First-principles data

XA-type Fe2CoSi, on the r2SCAN structure by RPA -> atomization energy per atom 4.57 eV/atom
1T-NiTe2 in P-3m1 by DFT (r2SCAN) -> atomization energy per atom 3.28 eV/atom
Mo2S3 in P21/m by DFT (r2SCAN) -> atomization energy per atom 4.84 eV/atom
tetragonal Mn2B in I4/mcm by DFT (r2SCAN) -> atomization energy per atom 4.48 eV/atom
CdCl2 (cadmium chloride) in R-3m, #166 by r2SCAN+rVV10 -> atomization energy per atom 2.75 eV/atom [measured: cohesive energy 2.53 eV per atom]
CaSiN2 in Pbca by r2SCAN+rVV10 -> atomization energy per atom 5.65 eV/atom
cubic lanthanum oxide by r2SCAN+rVV10 -> atomization energy per atom 7.12 eV/atom [measured: La2O3 (P-3m1): cohesive energy 7.052 eV per atom (heats of formation)]
K3NaSn3Se8 in P4/nbm, #125 by DFT (r2SCAN) -> atomization energy per atom 3.17 eV/atom
RbCu2VS4 in Ama2, #40 by r2SCAN+rVV10 -> atomization energy per atom 4.27 eV/atom
monoclinic perovskite bismuth manganite in C2/c, #15 by DFT (r2SCAN) -> atomization energy per atom 4.48 eV/atom
CoPS3 (cobalt phosphorus trisulfide) in C2/m, #12 by DFT (r2SCAN) -> atomization energy per atom 3.76 eV/atom
Sr3Cr2O8 in R-3m by DFT (r2SCAN) -> atomization energy per atom 5.41 eV/atom
rock-salt BaS in Fm-3m, on the r2SCAN+rVV10 structure by AFQMC -> atomization energy per atom 4.90 eV/atom [measured: cohesive energy 218 kcal/mol]
witherite (BaCO3) in Pnma by DFT (r2SCAN) -> atomization energy per atom 6.09 eV/atom
cubic lithium sulfide by DFT (r2SCAN) -> atomization energy per atom 3.55 eV/atom [measured: cohesive energy 250.8 kcal/mol (antifluorite)]
Na2Te (sodium telluride) in Fm-3m, #225, on the r2SCAN+rVV10 structure by RPA -> atomization energy per atom 2.57 eV/atom [measured: cohesive energy 2.52 eV per atom (heats of formation)]
MgO in Fm-3m, on the r2SCAN structure by diffusion Monte Carlo -> atomization energy per atom 5.14 eV/atom [measured: cohesive energy 5.14 eV per atom]
ZnAs2 in P21/c by DFT (r2SCAN) -> atomization energy per atom 2.62 eV/atom
CeIr2 in Fd-3m by DFT (r2SCAN) -> atomization energy per atom 6.89 eV/atom
α-cadmium sulfate, on the r2SCAN structure by AFQMC -> atomization energy per atom 4.05 eV/atom
LiCu3TiS4 in P-43m, #215 by r2SCAN+rVV10 -> atomization energy per atom 4.43 eV/atom
C15 LuRh2 in Fd-3m, #227, on the r2SCAN structure by RPA -> atomization energy per atom 5.82 eV/atom
cubic zirconium tungstate in P2_13, #198 by r2SCAN+rVV10 -> atomization energy per atom 6.79 eV/atom
beta-germanium nitride in P6_3/m, #176 by DFT (r2SCAN) -> atomization energy per atom 4.56 eV/atom